Calculated properties

Y$_{2}$AsSb (R$\bar{3}$m) was studied in RPA@r2SCAN, where its E$_{f}$ equals -1.55 eV/atom.

Rh$_{2}$Co$_{2}$PtAl$_{5}$ (C2/m) was studied in DFT (PBEsol), where its E$_{f}$ equals -0.85 eV/atom.

Within hybrid DFT (HSE06), Cs$_{2}$La$_{2}$Bi$_{2}$S (I4/mmm) (remark: doubtful: it includes the strain energy of another functional's geometry) is found to have an E$_{f}$ of -1.22 eV/atom.

Within DFT (PBEsol), Cs$_{2}$PtF$_{6}$ (P$\bar{3}$m1) is found to have an E$_{f}$ of -2.19 eV/atom.

Within GAM, ScGa$_{2}$ (Cmcm) (remark: doubtful: it relaxed to a cell whose proportions differ from the given one's by over 8%) is found to have an E$_{f}$ of -0.52 eV/atom.

Within DFT (PBEsol), NbNiGe (P4/nmm) is found to have an E$_{f}$ of -0.52 eV/atom.

Within hybrid DFT (HSE06), HgZn$_{4}$S$_{3}$Se$_{2}$ (Imm2) is found to have an E$_{f}$ of -0.79 eV/atom.

Sr$_{2}$NiI (P2$_{1}$/m) was studied in vdW-DF2 (remark: doubtful: it includes the strain energy of another functional's geometry), where its E$_{f}$ equals -0.94 eV/atom.

Sr$_{2}$Mg$_{2}$SiSn (P2$_{1}$/m) was studied in vdW-DF-cx (remark: doubtful: it includes the strain energy of another functional's geometry), where its E$_{f}$ equals -0.57 eV/atom.

Within MACE-MPA-0 (machine-learned potential), Cs2Na2HfTe4 (C222) is found to have an E$_{f}$ of -1.01 eV/atom.

Within DFT (PBEsol), SnB$_{2}$MoO$_{6}$ (R$\bar{3}$) is found to have an E$_{f}$ of -1.95 eV/atom.

CaZrO$_{3}$ (R$\bar{3}$c) was studied in DFT (LDA) (remark: doubtful: it includes the strain energy of another functional's geometry), where its E$_{f}$ equals -3.65 eV/atom. Measurements on CaZrO3 (Pnma) find a formation enthalpy of -1766.9 kJ/mol, or -3.6625 eV/atom (298 K).

HoInSe$_{2}$ (R$\bar{3}$m) was studied in DFT (PBEsol), where its E$_{f}$ equals -1.24 eV/atom.

In$_{3}$GaTeSe$_{3}$ (Pm) (Pm ordered phase, 39% dissimilar pairs) was studied in DFT (LDA) (remark: doubtful: it includes the strain energy of another functional's geometry), where its E$_{f}$ equals -0.40 eV/atom.

Within WC, Lu$_{2}$SSe$_{2}$ (C2) (remark: doubtful: it includes the strain energy of another functional's geometry) is found to have an E$_{f}$ of -1.86 eV/atom.

Within rev-vdW-DF2, Cu$_{3}$VO$_{4}$ (P$\bar{3}$m1) is found to have an E$_{f}$ of -1.33 eV/atom.